Calculated properties

r2SCAN meta-GGA predicts that Al12Rh4Ca3(0001) (space group P6_3/mmc, hexagonal) (terminated by 3 Al over Rh4Al2 and, on the other side, terminated by Ca3Al4 over 3 Al) has a mean surface energy of 1.47 J/m² and a mean tensile surface stress averaged over directions of 1.1 N/m.
r2SCAN meta-GGA predicts that Mg2BaSi2(101) (space group I4/mmm, tetragonal) (terminated by Ba over Mg) has a work function of 2.1 eV.
r²SCAN+rVV10 predicts that Bi8Se9(0001) (space group R-3m, rhombohedral) (terminated by Se over Bi, Se, Bi, Se, Se, Bi, Se, Bi, Se and Bi) has a work function of 5.0 eV.
HSE06 hybrid DFT gives Li on Ca's site in SrCa2Te3 (space group Immm) (remark: further charges may be stable) a transition level above valence band (0/-1) of 0.05 eV and a transition level below conduction band (0/-1) of 2.28 eV.
r2SCAN meta-GGA predicts that the (100) surface of Er2Cu2O5 (space group Pna21) (ending in half a plane of O over Cu, Er, half a plane of O, O, 2 O, Er, Cu, Cu, Er, 2 O, O, 2 O, Er, Cu, Cu, Er, 2 O, O, 2 O, Er, Cu, Cu, Er, 2 O and O) (remark: 4f moments left out) has a moment within spheres of topmost atoms (Cu) of 0.54 μB.
r²SCAN+rVV10 with HSE06 band edges predicts that an As-on-Se antisite defect (As_Se) in Ag3AsSe4 (space group Pmn2_1, orthorhombic) (Wyckoff site 2a, (x, y, z) = (0, 0.81, 0.05), atomic chemical potentials minimizing the defect formation energy) (remark: further charges may be stable) has a formation energy with Fermi level in mid gap of 1.27 eV.
r2SCAN meta-GGA predicts that the (11-21) surface of ErZnTl (space group P63/mmc) (ending in half a plane of Er over ZnTl) has a tensile surface stress averaged over directions of 1.5 N/m.
r²SCAN+U+rVV10 gives Ga2MnCl8 (space group Pc, monoclinic) a layer net moment of 5 μB per formula unit, a layer thickness between outermost nuclei of 8.14 Å, a layer spacing in the crystal of 6.38 Å and a shortest contact between layers of 3.60 Å.
r²SCAN+rVV10 predicts that a random solid solution of Cu2ZnSi0.917Ge0.083Te4 (space group I-42m, tetragonal) has a mean nearest neighbour distances (Si–Te) of 2.55 Å and a mean nearest neighbour distances (Ge–Te) of 2.63 Å.
r2SCAN meta-GGA predicts that CuEr3SiS7(10-10) (space group P6_3, hexagonal) (terminated by S over S and Er) has an outer atoms move out from slab middle (S) of -0.01 Å.
HSE06 hybrid DFT gives F vacancy hopping in LiF (lithium fluoride) (rock-salt, singly positive) a migration barrier (one hop, over the shortest distance, 2.82 Å) of 0.80 eV.
r2SCAN meta-GGA gives an interstitial Li atom neighboring Zn on a lattice site (Li_i–Zn_Si) in diamond cubic silicon (space group Fd-3m, cubic) a binding energy (positive if they attract) (Zn_Si(-1) + Li_i(+1) → Zn_Si–Li_i(0)) of 0.80 eV and a binding energy (positive if they attract) (Zn_Si(-2) + Li_i(+1) → Zn_Si–Li_i(-1)) of 1.12 eV.
r²SCAN with HSE06 band edges gives a substitutional In impurity at the Cd site (In_Cd) in CdCsP3O9 (space group Pnma, orthorhombic) a zero phonon line (hole capture at charge -1) of 4.84 eV, a relaxation energy (hole capture at charge -1) of 1.84 eV, a mean phonon energy (hole capture at charge -1) of 54 meV, a classical barrier to nonradiative capture (hole capture at charge -1) of 1.22 eV, an emission peak if radiative (hole capture at charge -1) of 3.00 eV and an emission width at 300 K (hole capture at charge -1) of 0.84 eV.
r2SCAN meta-GGA predicts that Ta4Sr3O12(310) (space group Im-3, cubic) (terminated by half a layer of O over 2 O and Sr2Ta2O2) has a work function of 3.0 eV.
r2SCAN meta-GGA gives the (100) surface of Er2Mo2C3 (space group C2/m) (ending in half a plane of C over Er) a work function of 4.4 eV.
r²SCAN+rVV10 gives the (112) surface of BaAg2BiP (space group P4/nmm) (ending in P over Ag) an outer atoms move out from slab middle (P) of -0.22 Å.